DFT results

wolframite-type MgWO₄(010)/Bi(0001) interface; r2SCAN+rVV10 with HSE06 band edges; n-type Schottky barrier 1.25 eV
P4/mmm NbIr(110) on F-43m AlP(110); r2SCAN+rVV10 with HSE06 band edges (remark: this method failed a lab check: a barrier's change between two metals on one substrate); n-type Schottky barrier 0.618 eV; p-type Schottky barrier 1.65 eV
cubic ZrRh₃(110) on monoclinic Cu₂SnS₃(010); r2SCAN+rVV10 with HSE06 band edges (remark: this method failed a lab check: a barrier's change between two metals on one substrate); n-type Schottky barrier -0.0582 eV; p-type Schottky barrier 0.661 eV
cubic Pt(110) on orthorhombic KNbO₃(010); r2SCAN+rVV10 with HSE06 band edges (remark: this method failed a lab check: a barrier's change between two metals on one substrate); n-type Schottky barrier 0.179 eV; p-type Schottky barrier 3.11 eV
Fm-3m TiN(100) on Pmn21 AgCd2GaS4(100); r2SCAN+rVV10 with HSE06 band edges (remark: this method failed a lab check: a barrier's change between two metals on one substrate); n-type Schottky barrier 0.836 eV; p-type Schottky barrier 1.39 eV
WSi₂(110) contact to WSe₂ monolayer; r2SCAN+rVV10 with HSE06 band edges (remark: this method failed a lab check: a barrier's change between two contacts, against spectra); n-type Schottky barrier 0.636 eV; p-type Schottky barrier 1.11 eV
cubic Ag(111) on rhombohedral RbLaS₂(10-14), lattice match 2; r2SCAN+rVV10 with HSE06 band edges (remark: this method failed a lab check: a barrier's change between two metals on one substrate); n-type Schottky barrier 0.975 eV; p-type Schottky barrier 2.45 eV
ZrTe₂ contact to MoSi₂N₄ monolayer; r2SCAN+rVV10 with HSE06 band edges (remark: this method failed a lab check: a barrier's change between two contacts, against spectra); n-type Schottky barrier 1.36 eV; p-type Schottky barrier 1.02 eV
monolayer ZrNCl on NbSe2; r2SCAN+rVV10 with HSE06 band edges (remark: this method failed a lab check: a barrier's change between two contacts, against spectra); n-type Schottky barrier 1.12 eV; p-type Schottky barrier 1.76 eV
CoSi₂ in contact with AlSb(001); r2SCAN with HSE06 band edges (remark: this method failed a lab check: a barrier's change between two contacts on one III–V crystal; this method failed a lab check: a barrier's change between two nitrides or other such compounds on Si or Ge); n-type Schottky barrier 1.02 eV; p-type Schottky barrier 0.547 eV
cubic SrPd₂(100) on cubic InP(110); r2SCAN+rVV10 with HSE06 band edges (remark: this method failed a lab check: a barrier's change between two metals on one substrate); n-type Schottky barrier 0.547 eV; p-type Schottky barrier 0.835 eV
P42/mnm IrO2(101) on P63mc CdSe(10-10); r2SCAN+rVV10 with HSE06 band edges (remark: this method failed a lab check: a barrier's change between two metals on one substrate); n-type Schottky barrier 0.652 eV; p-type Schottky barrier 0.805 eV